Within DFT (r2SCAN), La2Pd4Al3 [Cmce] is found to have an interband imaginary permittivity ε″ at 0.5 eV of 86, an interband imaginary permittivity ε″ at 0.75 eV of 54, an interband imaginary permittivity ε″ at 1 eV of 40, an interband imaginary permittivity ε″ at 1.25 eV of 30, an interband imaginary permittivity ε″ at 1.5 eV of 24 and an interband imaginary permittivity ε″ at 2 eV of 16.
CaIr4Si3 [P4/mmm] was studied in DFT (r2SCAN), where its ΔE$_{f}$ equals -0.85 eV per atom.
Co1 Ni1 Si2 Zr1 [I$\bar{4}$m2, No. 119] was studied in DFT (r2SCAN), where its ΔE$_{f}$ equals -0.80 eV per atom.
Within r2SCAN+rVV10, Ge2 La5 P2 [Cmce, No. 64] is found to have a mean energy of the filled germanium 4p states measured from the Fermi level of -1.92 eV, a P 3p PDOS per atom integrated over occupied states of 3.8 and a mean energy of the filled phosphorus 3p states measured from the Fermi level of -2.72 eV.
Within r2SCAN+U, SrGdCoO4 [I4mm] is found to have an O 2p PDOS per atom integrated over occupied states of 5.1 and a barycentre of the filled part of the O 2p band referenced to the valence band edge E$_{v}$ of -2.22 eV.
Within r2SCAN+rVV10, Am1 Au1 Br6 [C2/m, No. 12] is found to have a separation of the two highest valence bands in the VBM spin channel of 0.07 eV.
Within r2SCAN shifted to the HSE06 gap, F6 In1 Tl1 Zn1 [Imma, No. 74] is found to have a refractive index in the long-wavelength limit of 1.53, an ion-clamped dielectric constant of 2.35, a real part of the complex refractive index at 589 nm of 1.55, a double refraction at long wavelengths of 0.007, a Δn(589 nm) of 0.007 and an Abbe number of 52.
Within DFT (r2SCAN), La2 Lu1 Si2 [P4/mbm, No. 127] is found to have a mean Bader charge on lanthanum atoms of 1.19 e, a mean Bader charge on lutetium atoms of 0.90 e and a mean Bader charge on silicon atoms of -1.64 e.
Within DFT (r2SCAN), K1 N3 O11 Pu1 [C2/c, No. 15] is found to have a ΔE$_{f}$ of -1.16 eV per atom.
Within r2SCAN+rVV10, Br6 Np1 Sr1 [R$\bar{3}$, No. 148] is found to have an electron effective mass in the ab plane of 18 m_e and an electron m* (∥ c) of 10 m_e.
Mo1 Nb1 Rh1 Ti1 [P4mm, No. 99] was studied in DFT (r2SCAN), where its principal EFG component V$_{zz}$ at the Ti site equals -0.06 ×10²¹ V/m², its EFG asymmetry (Ti) equals 0.00, its modulus of the titanium nuclear quadrupole coupling e²Qq/h equals 0.370 MHz, its position of the highest-frequency peak in the titanium NQR spectrum equals 0.079 MHz, its principal EFG component V$_{zz}$ at the Nb site equals 0.92 ×10²¹ V/m² and its EFG asymmetry (Nb) equals 0.00.
Within r2SCAN+rVV10, Rb2NaNpS4 [P2/m] is found to have a Np spin moment magnitude (with SOC) of 2.19 Bohr magnetons and a S spin moment magnitude (with SOC) of 0.10 Bohr magnetons.
Within r2SCAN+rVV10, Ag1 K1 Pu1 Te3 [Cmcm, No. 63] is found to have an electron DOS effective mass of 11 m_e, a conduction band effective density of states N$_{c}$ at 300 K of 8.8e+20 cm⁻³, an energy separation to the next conduction band of the same spin of 0.00 eV, a hole mass of 1.9 m_e, a hole DOS mass m$_{dh}$ of 4.1 m_e and a N$_{v}$ at 300 K of 2.1e+20 cm⁻³.
Ag4 Cu1 Y5 [P4/mmm, No. 123] was studied in DFT (r2SCAN), where its N(E$_{F}$) equals 0.56 per eV per atom.
O4 Pd1 Te1 [Pbcn, No. 60] was studied in DFT (r2SCAN), where its nearest-neighbour Te–O distance equals 1.88 Å and its nearest-neighbour Pd–O distance equals 2.15 Å.
Within r2SCAN+U, Ga1 La2 Ni1 O6 [C2/m, No. 12] is found to have a net magnetization of 0.10 T.